Calculated properties

1. RbKCoH5 in Pmmm: HSE06 calculated least direct gap 3.07 eV
2. GaInI2 in Amm2, orthorhombic: evGW0 calculated band gap 2.14 eV
3. Fe3Sc3SiAs2 in P-62m, hexagonal: r2SCAN calculated band gap 0.00 eV
4. Zn2MgY2 in P4/mbm, tetragonal: r2SCAN formation energy -0.34 eV/atom
5. Sn3Cd3La2O12 in P-1, triclinic: DD-r²SCANH with spin-orbit coupling excess of the least direct gap over the band gap by DD-r2SCANH 0.00 eV
6. La2FeVO6 in P21/c: r²SCAN+U density 6.54 g/cm³, energy above competing phases 7 meV/atom
7. CaAs2O6 in P-31m: r²SCAN with independent particles and G0W0's gap, at 230 nm birefringence at 230 nm, if that lies below the direct gap 0.073, refractive index at 230 nm, if that lies below the direct gap 1.90
8. Li2CsCl3 in Cmcm, orthorhombic: r²SCAN+rVV10 density 2.73 g/cm³, energy above competing phases 18 meV/atom, cohesive energy 3.51 eV/atom